DFT results

- Cu2SiS3 in Cmc21: r2SCANh formation energy from the elements -0.6 eV/atom
- Fe2VF6 in C2/m: r2SCAN+U formation energy from the elements -2.6 eV/atom
- I4O10 in P-1: r2SCAN+D4 atomic volume 17 Å³/atom
- Co4Be3As in Cmmm: r²SCAN magnetic moment 0.0 μB per atom
- Be(BF4)F in Pnma: r²SCAN atomic volume 11 Å³/atom
- ZnWMoO4 in Ima2: r2SCAN+U magnetic moment 0.0 μB per atom
- TeO3 in R-3c: r2SCAN+U formation energy from the elements -1.0 eV/atom [lab value: formation enthalpy = -348 kJ/mol (298 K)]
- RbTl2Bi3Te6 in P-3m1: r2SCAN+rVV10 atomic volume 36 Å³/atom